DFT results

We ran r2SCAN on the Mg–Zr complex (Mg_Hf–Zr_Hf) in ferroelectric orthorhombic hafnium oxide (lowest formation energy configuration for each q) (remark: not checked against measurements) and found that its algebraically smallest eigenvalue of Pij, the elastic dipole tensor, in the -2 charge state with EF at the valence-band edge (positive if the crystal expands) is 0.3 eV, its intermediate principal value of the elastic dipole tensor (positive = expansive) for charge state -2, Fermi level at the VBM is 5.6 eV and its P1 in the -2 charge state for EF = Ev (elastic dipole principal values ordered P1 ≥ P2 ≥ P3, positive for dilatation of the crystal) is 7.6 eV.

We ran HSE06 on the O–vacancy complex (O_C–v_Si) in 3C-silicon carbide (lowest formation energy configuration for each q) (remark: the spin is unsure; not checked against measurements) and found that its lowest principal elastic dipole moment at charge 0 (positive sign: defect expands the lattice) is -5.2 eV, its intermediate principal elastic dipole component, charge 0 (sign convention: positive = expansive) is -5.2 eV and its largest principal value of the elastic dipole tensor in charge state 0 (positive for lattice expansion) is 5.6 eV.